Calculated properties

[r2SCAN meta-GGA] Y2RhIr4Ge3 (P-4m2): small-sphere absorption in water over the 400–700 nm range = 15 μm²/μm³, small-sphere absorption in water over the 700–1350 nm range = 4.6 μm²/μm³
[r2SCAN meta-GGA] ZrTi5Ru4 (P4/mmm): small-sphere absorption in water over the 400–700 nm range = 7.8 μm²/μm³, small-sphere absorption in water over the 700–1350 nm range = 3.7 μm²/μm³
[r2SCAN meta-GGA] LaAu8Al4 (I4/mmm): small-sphere absorption in water over the 400–700 nm range = 20 μm²/μm³, small-sphere absorption in water over the 700–1350 nm range = 3.7 μm²/μm³
[r²SCAN+U] MnCr2VO8 (Cmmm): small-sphere absorption in water over the 400–700 nm range = 8.3 μm²/μm³, small-sphere absorption in water over the 700–1350 nm range = 5.4 μm²/μm³